Computed values

HSE06+D3(BJ) run on TaMo3S7Se (space group #156), point defect P(S) (site 3 of 7), substitution level 1/28 finished: energy of substitution = 2.45 eV
r²SCAN run on TaTiSi2(11-20) surface (space group #166), 5.4 Å thin film finished: computed energy gap = 0.00 eV
HISS run on Sn6S2SeTe3(010) surface (space group #12), 19.3 Å thin film (remark: doubtful: it includes the strain energy of another functional's geometry) finished: surface energy per unit area = 0.18 J m⁻²
r²SCAN run on ordered PbS0.4Se0.6(010) surface (space group #71), 12.1 Å thin film finished: surface energy per unit area = 0.18 J m⁻²
r²SCAN run on TiNbW2Al12 (space group #47), neutral point defect V(W), supercell size: 32 atoms finished: DOS near EF (about ±0.4 eV) = 0.249 states/eV per atom
r²SCAN+rVV10 run on scheelite-type BaWO4 (space group #88), point defect Mn(W), substitution level 1/4 finished: energy of substitution = 4.23 eV
r²SCAN run on α-WP2 finished: DOS near EF (about ±0.2 eV) = 0.269 states/eV per atom
r²SCAN run on Pd5Ag(010) surface (space group #65), 17.6 Å thin film finished: nearest-neighbor distance averaged over all atoms = 2.766 Å, z_max − z_min of the slab's atomic positions = 15.82 Å, separation of the closest pair of atoms = 2.759 Å
r²SCAN run on LaPtAs (space group #194) finished: DOS near EF (about ±0.4 eV) = 0.310 states/eV per atom
r²SCAN run on Sc5Rh6Ga (space group #71), neutral point defect V(Sc) (site 3 of 3), 24-atom host supercell, chemical potentials taken from the elemental phases finished: defect formation energy = 3.56 eV
r²SCAN+D3(BJ)-ATM run on FrLiHgSe2 (space group #119), point defect S(Se), substitution level 1/10 finished: energy of substitution = -0.07 eV
r²SCAN+D3(BJ) run on Rb2LiRhH6(11-20) surface (space group #164), 11.8 Å thin film finished: surface energy per unit area = 0.46 J m⁻²
PBEsol+DMFT run on Fe5Al2Si (space group #69), neutral point defect Si(Al), supercell size: 32 atoms finished: largest long-lived d-shell local moment in the paramagnetic state = 2.126 μB, largest unscreened (instantaneous) d-shell local moment = 2.471 μB
r²SCAN+D3(BJ) run on LaY2Cu2Al7 (space group #12) finished: DOS near EF (about ±0.4 eV) = 0.375 states/eV per atom
OFR2 run on Ca2Au2AsSb (space group P3m1) finished: DOS near EF (about ±0.2 eV) = 0.056 states/eV per atom
PBEsol run on Mg2TiAu3(110) surface (space group #123), 8.9 Å thin film finished: net spin moment = 0.13 μB/atom
r²SCAN run on LaMnTiGe2(100) surface (space group #119), 4.1 Å thin film (remark: doubtful: it includes the strain energy of another functional's geometry) finished: surface energy per unit area = 1.55 J m⁻²
r²SCAN run on WMo3S4Te4 (space group #25), neutral point defect Mo(Te) (next to 3 Mo), supercell size: 24 atoms finished: computed HOMO-LUMO energy gap ΔEHL = 0.000 eV
SevenNet-0 (machine-learned potential) run on PdAu4Al (space group #38) (remark: doubtful: it relaxed to a cell whose proportions differ from the given one's by over 8%) finished: VRH shear modulus G = 10.55 GPa, Young's modulus E in the Hill approximation = 30.88 GPa, Poisson's ratio νH in the Hill approximation = 0.464, polycrystalline longitudinal elastic wave velocity vl = 3.227 km s⁻¹, transverse sound velocity vt of the polycrystalline aggregate = 0.841 km s⁻¹, elastic Debye temperature θD = 110.9 K
EV93 run on ScCoFeGe2(100) surface (space group #119), 7.7 Å thin film (remark: doubtful) finished: work function = 3.84 eV
HSE06 run on Ti6GaN(11-20) surface (space group #148), 11.5 Å thin film (remark: doubtful: it includes the strain energy of another functional's geometry) finished: surface energy per unit area = 2.42 J m⁻²
HSE06 run on LiHFeAsO5 (space group P-1) (remark: not the ground state) finished: computed widest band gap in the vicinity of the Fermi level = 3.427 eV, computed HOMO-LUMO energy gap ΔEHL = 3.427 eV, maximum site-projected spin moment = 4.247 μB
r²SCAN-L run on α′-Ag3In (space group #221), point defect Ru(Ag), substitution level 1/24 finished: DOS near EF (about ±0.4 eV) = 0.379 states/eV per atom
GAM run on AlB2-type VB2 (space group P6/mmm), Br substituting for B, 1 in 16 finished: DOS near EF (about ±0.4 eV) = 0.468 states/eV per atom